First-principles data

Crystal & Symmetry & System & Functional & Remark & Calculated min. direct gap [eV] \\
\hline
HfSiO4 & Ima2 & +1% uniaxial strain along [100] & AM05 & - & 5.077 \\
AlNbC2 & P63mc & on the lattice of GaNbC2 & GGA-PBEsol & - & 0.560 \\
In$_{4}$AlGaAs$_{2}$Sb$_{4}$ & Cm & under biaxial strain of +1% in the (010) plane & r²SCAN & doubtful: the gap is so narrow that the bands may be crossed or inverted & 0.102 \\
HfSiC2 & P63mc & +0.5% biaxial strain in the (10-10) plane & HSE06@PBE & - & 1.767 \\